First-principles data

| compound | space group | system | experiment | functional | remark | result |
|---|---|---|---|---|---|---|
| tetragonal hafnium orthosilicate (HfSiO₄) | I4₁/amd | F_O defect, charge 0, spin 1/2, about Cs symmetry, nucleus: O with 1 Si at 1.65 Å and 2 Hf at 2.15 to 2.18 Å, 2.65 Å from the atom with the most spin | - | DD-PBE0 on HSE06 geometries | this charge is never the stable one | isotropic ¹⁷O hyperfine coupling a -68.6 MHz; axial ¹⁷O hyperfine coupling b (A∥ = a + 2b) -10.7 MHz; net spin on the atom (in its Voronoi cell) 0.080 electrons |
| tetragonal (P42/nmc) ZrO2 with Mn on 9.38% of the cation sites and compensating vacancies on 4.69% of the O sites | - | stress-free, one quasi-random Zr29Mn3O61 cell | - | r2SCAN+rVV10 | not checked against measurements; an electronic state is unsure | Hill bulk modulus 192 GPa; Hill shear modulus 72 GPa |
| polar orthorhombic (Pca21) ZrO₂ with Al on 6.25% of the cation sites and compensating vacancies on 1.56% of the O sites | - | (001) film at +2% biaxial strain, one quasi-random Zr30Al2O63 cell | - | r2SCAN+rVV10 | not checked against measurements; the polar phase is strongly distorted | mean static permittivity (at fixed strain) 29.9; static permittivity normal to the film (at fixed strain) 35.0; mean optical permittivity 4.92; static permittivity along the long axis a (at fixed strain) 21.6; static permittivity along b (at fixed strain) 33.1; static permittivity along the polar axis c (at fixed strain) 35.0 |
| Cl⁻ formation from gaseous GaCl₂(OSiH₃) by electron-induced ion-pair dissociation, leaving GaCl(OSiH₃)⁺ | - | - | - | r2SCAN-D4//ωB97X-D3(BJ) | not checked against measurements | thermochemical threshold energy at 0 K 8.53 eV |
| pristine NiAl(110) | - | N atom (in C6H18N3Si; bonded to 2 C and Si, and to Al of the surface; one of 2 alike) of reacted SiH(NMe2)3 (split into C6H18N3Si (on Al and Ni) and H (on Ni)), coverage 1.08 per nm² | - | r2SCAN on r2SCAN+rVV10 geometries | other products may be lower; the hole is probably overscreened in this small cell | Bader charge of N (with the core hole, counting its charge) -1.36 e; adsorbate's gain of Bader electrons with the core hole (which overstates the charge transfer) 0.58 |
| CH₃CH₂C(O)CHCCHC* → CH₃CHC(O)CHCCHC* + H* on Ru(0001) | - | - | - | r2SCAN+rVV10//rev-vdW-DF2 | the same calculation in rev-vdW-DF2 missed its lab check | activation barrier from the adsorbed reactant 0.37 eV |
| single Cu adatom on Co(0001) with Ge in a quarter of its top layer | - | - | - | RPBE | the added element's arrangement is assumed | distance to the nearest Co atom (at its lowest site) 2.45 Å; height above the clean surface's outermost atom (at its lowest site) 1.68 Å; Bader charge (at its lowest site) 0.02 e; magnitude of its Hirshfeld spin moment (at its lowest site) 0.10 μB |
| amorphous Al₂O₃ with 7.2 OH/nm² | - | reaction [C5H7O2]* + Mo(CO)6 → [C5H7O2]Mo(CO)5* + CO at a full inhibitor layer of acetylacetone (enol) (bound by Hacac + OH* → C5H7O2* + H2O; 3.6 per nm²), less one molecule per cell,, 1.11 nm² cell, gas at 10 Pa | - | transition-state theory on ωB97M-V//r2SCAN+rVV10 | not checked against measurements; one patch of a glass that a learned potential made; the slab has a lower form; with estimated vibrations | log10 of the net rate per site in s⁻¹, ignoring competing reactions (150 °C) -9.0; log10 of the net rate per site in s⁻¹, ignoring competing reactions (250 °C) -7.1; log10 of the net rate per site in s⁻¹, ignoring competing reactions (350 °C) -5.9 |
| gas-phase reaction SnMe3(CF3) → SnMe2(CF3) + Me | - | - | - | a collision-limit estimate on r2SCAN-D4//PBE0-D3(BJ) | not checked against measurements | log10 of an upper bound on the high-pressure rate constant in s⁻¹ (200 °C) -10.6; log10 of an upper bound on the high-pressure rate constant in s⁻¹ (300 °C) -5.5; log10 of an upper bound on the high-pressure rate constant in s⁻¹ (400 °C) -1.9 |
| Mg/Hf co-substituted wurtzite AlN with cation-site fractions of 8.33% Mg and 8.33% Hf | - | (0001) film at +1% biaxial strain, one quasi-random Al40Mg4Hf4N48 cell, single domain | - | DFT (LDA) | not checked against measurements | elastic constant C11 335 GPa; elastic constant C12 135 GPa; elastic constant C13 121 GPa; elastic constant C33 260 GPa; elastic constant C44 110 GPa |
| GaN in the flat-layer P6_3/mmc-type hexagonal structure (planarity imposed), 33.3% of cation sites occupied by Sc | - | stress-free, one quasi-random Ga32Sc16N48 cell | - | r2SCAN+rVV10 | not checked against measurements | energy relative to the wurtzite phase 199.7 meV per formula unit |
| amorphous InGaZnO4 (cooled at 3 K/ps) | - | O atom (neighbours Ga at 1.84 Å (which has 4 O), Ga at 1.88 Å (4 O), In at 2.09 Å (6 O)), defect-free, quenched sample 7 | - | r2SCAN ΔSCF | not checked against measurements; a learned potential made the glass | core-level O 1s binding-energy shift (relative to its element's mean in the defect-free film) 0.22 eV |
| *SiH₂OCH(CH₂N(CH₃)₂)(CH₃) → *dmap + *SiH₂ step on nickel (111) | - | dmap: 1-dimethylamino-2-propoxide | - | harmonic transition-state theory on r2SCAN+rVV10//rev-vdW-DF2 | the same calculation in rev-vdW-DF2 missed its lab check on barriers | log10 of the forward rate constant in s⁻¹ (200 °C) 4.6; log10 of the forward rate constant in s⁻¹ (300 °C) 6.1; log10 of the forward rate constant in s⁻¹ (400 °C) 7.1; log10 of the backward rate constant in s⁻¹ (300 °C, per site at unit coverages) 5.3 |
| bare (001) surface of C54-TiSi₂ | - | C atom (bonded to 3 H and C) of intact adsorbed EtSH, coverage 0.64 per nm² | - | r2SCAN+rVV10 | the thin slab distorts; the surface is metastable, as it has a lower form | bond length C-H 1.09 Å; bond length C-C 1.52 Å; height above the adsorbate-free surface's top heavy atom 4.8 Å |
| aqueous conversion of [Ni(C4H5NO4)(H2O)3] (octahedral, triplet, ligand bound by 1 amine N and 2 carboxyl O) to [Ni(C4H5NO4)(H2O)4] (octahedral, triplet, ligand bound by 1 amine N and 1 carboxyl O) | - | balanced by liquid water; ligand, in any protonation state: L-aspartate | - | r2SCAN-D4/SMD//B3LYP-D4 with no outer waters | not checked against measurements | standard Gibbs energy change at 25 °C 22.5 kJ/mol |
| N₂H₄ on the bare platinum (111) surface | - | coverage 0.94 per nm², intact | - | r2SCAN+rVV10 | - | deformation energy of the surface 0.05 eV; deformation energy of the adsorbate 0.17 eV; interaction energy of the deformed adsorbate and surface -1.93 eV; nonlocal dispersion term of the adsorption energy -0.29 eV; zero-point energy change on adsorption 0.09 eV; highest harmonic wavenumber of the adsorbate 3491 cm-1 |
| hexagonal niobium disilicide (NbSi₂) | P6₄22 | (101̄1) surface plane, outer planes as cut: Si/Si/Si/Si at depths of 0.0/0.6/0.7/1.3 Å | NbSi2 (P6222): work function 4.18 eV (298 K) | r2SCAN+rVV10//rev-vdW-DF2 | not checked against measurements | work function 5.1 eV |
| AlH(CH3)Cl adsorbed on Al/Ir-terminated IrAl(110) | - | - | - | rev-vdW-DF2 | this method missed its lab check on binding energies; a bond is so stretched that an adsorbate may be little more than its pieces | harmonic free energy of adsorption at 10 Pa (200 °C) -1.71 eV; harmonic free energy of adsorption at 10 Pa (300 °C) -1.45 eV; harmonic free energy of adsorption at 10 Pa (400 °C) -1.19 eV |
| *Al(N(CH₃)₂)2I → *Al(N(CH₃)₂)2 + *I on γ-TiAl(110) (Al-terminated) | - | - | - | harmonic transition-state theory on r2SCAN+rVV10//rev-vdW-DF2 | the same calculation in rev-vdW-DF2 missed its lab check on barriers; the slab's lower magnetic state isn't used | log10 of the forward rate constant in s⁻¹ (200 °C) 9.9; log10 of the forward rate constant in s⁻¹ (300 °C) 10.4; log10 of the forward rate constant in s⁻¹ (400 °C) 10.7; log10 of the backward rate constant in s⁻¹ (300 °C, per site at unit coverages) 11.0; log10 of the reaction probability per collision from the gas (300 °C) 0.0 |
| RhCl₃⁻ formation by electron attachment to gas-phase RhCl₄ with loss of a neutral chlorine atom | - | - | - | B2GP-PLYP-D3(BJ)//ωB97X-D3(BJ) | not checked against measurements; a ground state's spin is unsure | thermochemical threshold energy at 0 K -1.91 eV |
| TiB2 | P6/mmm | Co migration by the vacancy mechanism, on Ti's site, paired with a vacancy of Ti, rich limits set by the pure elements or spontaneous vacancies, ignoring other compounds | - | RPBE on r2SCAN geometries | the same calculation in r2SCAN missed its lab check; may not be converged with the cell's size; diffusion in real samples may be far faster | activation energy of diffusion with equilibrium vacancies (Ti-rich) 9.56 eV; activation energy of diffusion with equilibrium vacancies (B-rich) 6.46 eV |
| gas-phase ion-pair formation e⁻ + Zn(OH)(iPr-amd) → Zn(OH)⁻ + iPr-amd⁺ (rearranged) + e⁻ | - | iPr-amd: N,N'-diisopropylacetamidinato | - | ωB97M-V//ωB97X-D3(BJ) | not checked against measurements | thermochemical threshold energy at 0 K 7.68 eV |
| isolated slab with 8 metal-atom layers built from bulk ferroelectric Pca21 Hf₀.₅Zr₀.₅O₂ in the (110) orientation | - | polar axis c, Hf and Zr in alternate planes, with 5 H2O taken up on each face per 37 Å² cell | - | r2SCAN+rVV10 | not checked against measurements | energy relative to the bulk monoclinic (P21/c) phase and free H2O at 0 K -235.3 meV per cation; energy of the crystal that it was cut from relative to the bulk monoclinic (P21/c) phase 39.3 meV per cation |
| ZrO₂:Ce (Pca2₁, Ce on 6.25% of cation sites) | - | (111) film at +3% biaxial strain, one quasi-random Zr30Ce2O64 cell, uniform polarization reversal with oxygen crossing the cation planes, through Pbcm | - | r2SCAN+rVV10 | this method missed its lab check; real films switch at far lower fields | intrinsic coercive field from the path's steepest slope (forward) 14.4 MV/cm; intrinsic coercive field from the path's steepest slope (backward) 14.8 MV/cm |